Compound, Case, Method, Bader charge of the Mg atom [e], Total Bader charge of the ligands [e], Outward displacement of the Mg atom [Å], Length of the Mg atom's shortest bond to the surface [Å], Number of the Mg atom's remaining bonds to the surface
MgCl2(10-14), "top Mg atom (originally bonded to 5 Cl) carrying 2 hfac (the surface has 2 Cl fewer), 1.56 nm² cell", r2SCAN+rVV10, 1.77, -1.86, 0.37, 2.51, 3